Simulation summary

Cd3MgO4 (space group P-43m, no. 215), -0.75% [110] uniaxial strain by r2SCAN => energy relative to the unstrained cell 0.170 meV/atom, uniaxial stress, positive in tension -0.486 GPa